Computed values

formula & symmetry & functional & remark & result & experimental value \\
\hline
MgPtZn & No. 74 & r²SCAN & - & cell volume per atom 16.1 Å³/atom & - \\
Zr2TiAg2 & No. 65 & r²SCAN & - & N_4d(EF) of Zr in states/(eV·Zr atom) 0.84; N_3d(EF) of Ti in states/(eV·Ti atom) 0.48; N_4d(EF) of Ag in states/(eV·Ag atom) 0.021 & - \\
LiAgZnF6 & No. 102 & r²SCAN & - & minimum Zn–F interatomic distance 2.01 Å; minimum Li–F interatomic distance 2.03 Å; minimum Ag–F interatomic distance 2.07 Å & - \\
ScHf2Zn6 & P6/mmm & r²SCAN & metallic, and in good metals electrons carry most of the heat & bulk modulus divided by modulus of rigidity 1.47; P-wave velocity VP 4.89 km/s; sound velocity vT (shear mode) 2.92 km/s; Debye velocity 3.23 km/s; Debye temperature θD 376 K; minimal lattice thermal conductivity (k_min) 0.91 W/m-K & - \\
Eu(H2PO4)2·H2O & P-1 & r2SCAN+rVV10 & - & formation energy from the elements -1.92 eV/atom & - \\
SrSn(PO4)2 & C2/m & r²SCAN & - & theoretical Eg 4.61 eV & SrSn(PO4)2 (phase not stated): optical gap = 3.76 eV (UV absorption edge, UV-Vis absorption) \\
ScCoRu2C & No. 123 & r²SCAN & - & shear modulus 126 GPa; Young modulus 318 GPa; Poisson ratio (ν) 0.26; density 8.36 g/cm³; bulk modulus B 222 GPa; elastic anisotropy index Aᵁ 0.27 & - \\
RbLi2CuSe2 & No. 139 & r2SCAN+rVV10 & - & splitting of the top two valence bands 0.00 eV & - \\
TiBrCl3 & No. 31 & r2SCAN+rVV10 & - & density-of-states mass of conduction electrons 18 m_e; NC (300 K) 1.9e+21 cm⁻³; energy difference between the first and second conduction bands 0.00 eV; mh* 2.3 m_e; valence-band density-of-states effective mass 2.3 m_e; effective density of states for holes at T = 300 K 8.9e+19 cm⁻³ & - \\
SrEuZnTe3 & No. 63 & r2SCAN+rVV10 & - & magnetic moment 1.17 Bohr magnetons per atom & - \\
C15H13FO2 & No. 2 & r2SCAN+rVV10 & - & number of electrons in occupied 2p states per C atom 2.8; centroid of the occupied C 2p PDOS (E_VBM = 0) -4.53 eV; number of electrons in occupied 1s states per H atom 0.7; centroid of the occupied H 1s PDOS (E_VBM = 0) -5.49 eV; number of electrons in occupied 2p states per O atom 4.7; centroid of the occupied O 2p PDOS (E_VBM = 0) -3.44 eV & - \\
Ba3LaNb2O9 & No. 164 & HSE & - & theoretical Eg 0.00 eV & - \\